Computed values

Calculations on ScHfCo4 (F-43m) with DFT-r2SCAN (remark: doubtful: it includes the strain energy of another functional's geometry) yield a formation energy from the elements of -0.19 eV per atom.
Calculations on SiSnO4 (No. 31) with DFT-PBE yield a formation energy from the elements of -1.99 eV per atom.
Calculations on the cadmium scandium oxide CdSc2O4 (No. 227) with RPBE yield a formation energy from the elements of -2.70 eV per atom.
Calculations on Ni2PdCuSn4 intermetallic (No. 10) with DFT-PBEsol yield a formation energy from the elements of -0.30 eV per atom.
With SevenNet-l3i5 (machine-learned potential), we obtain for the vanadium chromium nitride VCr2N3 (No. 155) a formation energy from the elements of -0.77 eV per atom.
Calculations on Fe2Co4TlGa intermetallic (No. 166) with DFT-PBEsol (remark: doubtful: it includes the strain energy of another functional's geometry) yield a formation energy from the elements of 0.07 eV per atom.
Calculations on Ge3Sn (C2/m) with PET-MAD-S 1.6 (machine-learned potential) yield a formation energy from the elements of 0.07 eV per atom.
Calculations on SrZrO3 (R3m) with LAK yield a formation energy from the elements of -3.61 eV per atom. Measurements on SrZrO3 (Pnma) find a formation enthalpy of -1767.3 kJ/mol, or -3.6634 eV/atom (298 K).
With MACE-MPA-0 (machine-learned potential), we obtain for LiSbZr2O6 (P4/mmm) a formation energy from the elements of -2.42 eV per atom.
With DFT-PBE, we obtain for LaScTa2O8 (Cm) (remark: doubtful: it includes the strain energy of another functional's geometry) a formation energy from the elements of -3.18 eV per atom.
With DFT (LDA), we obtain for Ga4TeSeS2 (No. 156) a formation energy from the elements of -0.55 eV per atom.
Calculations on CsLi3S2 (P-3m1) with DFT-r2SCAN yield a formation energy from the elements of -1.18 eV per atom.
Calculations on the lithium vanadium molybdenum oxide LiVMo2O8 (No. 15) with PBE+U yield a formation energy from the elements of -2.22 eV per atom.
With DFT-PBEsol, we obtain for the calcium hafnium nickel silicide CaHfNi4Si4 (No. 12) a formation energy from the elements of -0.75 eV per atom.
Calculations on the lanthanum iron scandium oxide La2FeScO6 (No. 148) with DFT-PBE (remark: not the ground state) yield a formation energy from the elements of -2.90 eV per atom.
Calculations on Ge3Si (No. 187) with DFT-PBEsol yield a formation energy from the elements of 0.03 eV per atom.
With DFT (LDA), we obtain for cadmium(II) fluoride (CdF2) (No. 152) (remark: doubtful: it includes the strain energy of another functional's geometry) a formation energy from the elements of -2.19 eV per atom. Measurements on CdF2 (C1 (fluorite), Fm-3m) find a formation enthalpy of -700.4 kJ/mol (298.15 K).
Calculations on the potassium scandium titanium oxide KScTi2O6 (No. 38) with PW91 (remark: doubtful: it includes the strain energy of another functional's geometry) yield a formation energy from the elements of -3.02 eV per atom.
With DFT-r2SCAN, we obtain for the scandium indium oxide ScInO3 (No. 161) (remark: doubtful: it includes the strain energy of another functional's geometry) a formation energy from the elements of -2.83 eV per atom.
With DFT-r2SCAN, we obtain for hexagonal WO3 (P6/mmm) a formation energy from the elements of -2.27 eV per atom. Experimentally, WO3 (monoclinic, P21/c) has a formation enthalpy of -842.7 kJ/mol (298 K).
Calculations on the barium chromium gallium oxide Ba2CrGaO5 (No. 74) with PBE+U yield a formation energy from the elements of -2.66 eV per atom.
Calculations on NaAu4Bi2 intermetallic (No. 166) with WC (remark: doubtful: it includes the strain energy of another functional's geometry) yield a formation energy from the elements of -0.05 eV per atom.
With SevenNet-l3i5 (machine-learned potential), we obtain for the manganese cobalt gallium germanide Mn3Co3GaGe (No. 99) (remark: doubtful: it relaxed to a cell whose proportions differ from the given one's by over 8%) a formation energy from the elements of -0.09 eV per atom.
Calculations on GaAl2BN4 (P1) with PET-MAD-S 1.6 (machine-learned potential) (remark: doubtful: the cells may differ in a second way, such as a distortion that only some of them made, so their differences needn't come from the stated change) yield a formation energy from the elements of -1.15 eV per atom.